Calculated properties

NiFe(11-20) surface (space group P-6m2, #187), thickness t = 7.4 Å by r2SCAN meta-GGA (remark: doubtful) -> density of states within about 0.2 eV of the Fermi level 0.760 states/eV per atom, spin polarisation near the Fermi level -65.61 %
Lu(11-20) surface (space group P6_3/mmc, #194), thickness t = 6.9 Å by WC -> density of states within about 0.2 eV of the Fermi level 1.740 states/eV per atom
TaMo2S5Se (space group Cm, #8), sheet, layer number N = 1 by optB88-vdW -> density of states within about 0.2 eV of the Fermi level 0.354 states/eV per atom
zinc-blende InBi(110) surface, thickness t = 19.4 Å by r2SCAN meta-GGA (remark: doubtful) -> density of states within about 0.2 eV of the Fermi level 0.033 states/eV per atom
TiSeTe (space group P3m1, #156), sheet, layer number N = 1 by rev-vdW-DF2 -> density of states within about 0.2 eV of the Fermi level 0.398 states/eV per atom
CoFe(11-20) surface (space group P-6m2, #187), thickness t = 6.2 Å by GGA-PBE (remark: not the ground state; doubtful) -> density of states within about 0.2 eV of the Fermi level 1.098 states/eV per atom, spin polarisation near the Fermi level -72.53 %
TiGe2, (001) film, roughly 11 Å in thickness, outermost Ti sites occupied by Si by GGA-PBE -> density of states within about 0.2 eV of the Fermi level 0.408 states/eV per atom
TiW2(100) surface (space group Fmmm, #69), thickness t = 4.7 Å by GGA-PBEsol -> density of states within about 0.2 eV of the Fermi level 1.095 states/eV per atom
Ir, (001) film, about 10 Å thick, with Pt for the outermost Ir by vdW-DF -> density of states within about 0.2 eV of the Fermi level 1.158 states/eV per atom
NaSn2As2(11-20) surface (space group R-3m, #166), thickness t = 8.1 Å by r2SCAN+SOC -> density of states within about 0.2 eV of the Fermi level 0.523 states/eV per atom
PtSeTe(11-20) surface (space group P3m1, #156), thickness t = 9.8 Å by GGA-PBEsol -> density of states within about 0.2 eV of the Fermi level 0.301 states/eV per atom
Ni2GeSi (space group Pmm2) by GGA-PBE -> density of states within about 0.2 eV of the Fermi level 0.323 states/eV per atom, mean Fermi velocity 5.754 10⁵ m/s, shear modulus (Hill average) 38.54 GPa, Young's modulus (Hill average) 106.5 GPa, Poisson's ratio (Hill average) 0.383, longitudinal speed of sound in a polycrystal 5.301 km/s
IrCu2Al3(010) surface (space group Cmmm, #65), thickness t = 18.8 Å by GGA-PBEsol -> density of states within about 0.2 eV of the Fermi level 0.319 states/eV per atom
TiMo (space group Cmme, #67) by GGA-PBEsol -> density of states within about 0.2 eV of the Fermi level 1.356 states/eV per atom
rutile VO2(001) surface, thickness t = 5.4 Å by DFT-LDA -> density of states within about 0.2 eV of the Fermi level 0.674 states/eV per atom
TiTaC2(11-20) surface (space group R-3m, #166), thickness t = 7.7 Å by GGA-PBE -> density of states within about 0.2 eV of the Fermi level 0.342 states/eV per atom